First-principles data

Formula; Space group; System; Method; Remark; Result
TlCuF₃; I4/mcm; (1 0 0) face, 8.9 Å slab; PBEsol+DMFT; -; calculated E_g 3.68 eV
L21 FeCo₂Ga; -; Sn atom occupying a Co lattice site, substitution level 1/16; r²SCAN+rVV10; -; substitutional energy 2.44 eV
Co₂Pt₂NiAl₅; Amm2; -; PBEsol+DMFT; -; calculated E_g 0.00 eV
Ba₈Pd₃Cu; R-3m; -; r²SCAN+D3(BJ)-ATM+SOC; -; density of states N(E) averaged over approximately E_F ± 0.4 eV 0.772 states/eV per atom
Ag2NiCr2Se6; C2/m; neutral Ni-on-Cr antisite, 33-atom cell, from the pure elements; DFT (PBEsol); -; E_form 0.44 eV
ScPt₅Zn₄; P4/mmm; (1 1 0) face, 8.2 Å slab; PET-OMAD-S (machine-learned potential); -; specific surface energy 1.52 J/m²
Zr5Si3; Fmmm; Mo substituting for Zr (14-fold site), 1 in 20; DFT (PBEsol); -; substitutional energy 0.23 eV
BaScCuSe₃; P2₁/m; (0 1 0) face, 8.0 Å slab; HSE06 hybrid DFT; -; calculated E_g 2.62 eV
V₂MoSe₆; C2/m; two-dimensional crystal, 2 layers thick; r²SCAN+D3(BJ); doubtful; density of states N(E) averaged over approximately E_F ± 0.2 eV 0.294 states/eV per atom
Ta₃Si₅C₈; P3m1; Ge atom occupying a C lattice site (site 3 of 8), 3.12% Ge doping; r2SCAN meta-GGA; -; density of states N(E) averaged over approximately E_F ± 0.4 eV 0.269 states/eV per atom
Rh₅Cu; P4/mmm; (1 0 1) face, 5.2 Å slab; r²SCAN+SOC; -; density of states N(E) averaged over approximately E_F ± 0.2 eV 1.692 states/eV per atom
AlB2-type magnesium diboride; P6/mmm; As atom occupying a Mg lattice site, substitution level 1/18; r2SCAN meta-GGA; -; "unit cell dimension a 3.067 angstrom; cell length c 3.525 angstrom; average bond length at the dopant site (12 nearest neighbors) 2.527 angstrom; relative variation of the volume per atom 0.327 %"
AuAg₂In; I-4m2; Sn atom occupying an In lattice site, substitution level 1/8; r2SCAN meta-GGA; -; density of states N(E) averaged over approximately E_F ± 0.4 eV 0.278 states/eV per atom
Mg3AgCu2; P4/mmm; (110) surface, 8.8 Å film; HSE06 hybrid DFT; doubtful: it includes the strain energy of another functional's geometry; specific surface energy 0.95 J/m²
La8PdSn2; -; (001) film, about 13 Å thick (on the ordered crystal's own axes), with Lu for the outermost La; HSE06 hybrid DFT; -; work function Φ 3.22 eV
Cd₅Se₄Te; I-4; (1 0 0) face, 4.9 Å slab; HSE03; -; CBM depth below vacuum 3.92 eV